First-principles data

Crystal	Symmetry	Case	Theory	Remark	Result
Ho4Ga2AlSi2	Cmcm	-	r²SCAN	-	formation enthalpy -0.77 eV per atom
Cu15Fe3Sc16AlTiO38N	P3	-	r2SCAN+U	-	net magnetization after relaxing the spin orientations 0.00 T; stabilisation of the most favourable collinear or non-collinear magnetic structure with respect to FM 361 meV per magnetic atom
Fe$_8$Rh$_7$Ag	Pm-3m	-	r²SCAN	-	density 9.73 g/cm^3; E$_{hull}$ (compound itself excluded from the hull) 83 meV per atom; cohesive energy 5.02 eV per atom; D(E$_F$) 0.81 per eV per atom
VRu2B	Fm-3m	-	r²SCAN	-	atomic volume 11.6 Å³ per atom
YGeN$_2$	Pmm2	-	r²SCAN	-	atomic volume 13.8 Å³ per atom
BaPd$_3$Si$_5$	R3m	-	r²SCAN	-	formation enthalpy -0.52 eV per atom
Tm3Y13O24	P1	-	r²SCAN	-	density 5.76 g/cm^3; E$_{hull}$ (compound itself excluded from the hull) 2 meV per atom
Mo$_3$Mn	P4/mmm	(210) surface	r²SCAN	-	γ$_{surf}$ 2.92 J/m²
Ti5Ta4N7	R-3m	-	r²SCAN	-	formation enthalpy -1.57 eV per atom
Hf$_2$Si$_3$Bi$_2$	Cmcm	-	r2SCAN+rVV10	-	magnetization M 0.00 μ_B/atom
ZnPd$_2$SiO$_5$	P4/nmm	-	r²SCAN	-	maximum atomic magnetic moment μ$_{max}$ 1.19 μB; saturation magnetic polarisation J$_s$ 0.00 T; energy of the lowest non-ferromagnetic order relative to the ferromagnetic state -132 meV per magnetic atom
MnFeSnSe3	R3m	-	r2SCAN+rVV10	-	density 5.15 g/cm^3; E$_{hull}$ (compound itself excluded from the hull) 105 meV per atom; cohesive energy 3.82 eV per atom
Fe$_4$SnSe$_3$S$_2$	P1	-	r2SCAN+rVV10	-	density 4.80 g/cm^3; E$_{hull}$ (compound itself excluded from the hull) 24 meV per atom
Mg$_2$V$_2$Rh$_5$Al	R-3m	double counting: fixed, bands: r2scan, kelvin: 600	r2SCAN+DMFT at 600 K with a fixed double counting	-	minimum of the magnetic-ion character at the VBM and at the CBM (DMFT, 0 if gapless or if the gap is set by a wide band) 0.00 %
Fr$_2$HgO$_2$	P4$_2$/mnm	-	HSE	-	theoretical E$_g$^dir 2.91 eV; bandgap calculated with spin–orbit coupling (SOC) 2.89 eV
Zn2GaO3(NO3)	Ima2	-	r2SCAN+rVV10	-	magnetization M 0.00 μ_B/atom
ordered InAs$_{0.75}$P$_{0.25}$	P-43m	-	r2SCAN+rVV10	-	atomic volume 27.4 Å³ per atom
Cu5O7	C2/c	-	r²SCAN	the magnetic order is undecided	maximum atomic magnetic moment μ$_{max}$ 0.22 μB; saturation magnetic polarisation J$_s$ 0.07 T; unsigned degree of spin polarisation at E$_F$ 50 %; energy of the lowest non-ferromagnetic order relative to the ferromagnetic state -1.1 meV per magnetic atom
LaCoNi$_4$	Cmmm	-	r²SCAN	-	magnetization M 0.54 μ_B/atom
TiNb$_2$O$_4$	P1	-	r2SCAN+U	-	atomic volume 12.9 Å³ per atom
CaAl$_5$P$_3$	P2$_1$/m	-	r²SCAN	-	density 2.43 g/cm^3; E$_{hull}$ (compound itself excluded from the hull) 64 meV per atom; cohesive energy 3.97 eV per atom; D(E$_F$) 0.13 per eV per atom
BaAcZrNbON$_4$	P4mm	-	r²SCAN	-	atomic volume 15.9 Å³ per atom
K$_4$LiFe$_3$Cl$_{14}$	C2/m	-	r2SCAN+U+rVV10	-	shear modulus 14 GPa; modulus of elasticity 36 GPa
BaHg3Sc2Ru2O12	Pn-3	-	r2SCAN+rVV10	-	theoretical band gap 0.40 eV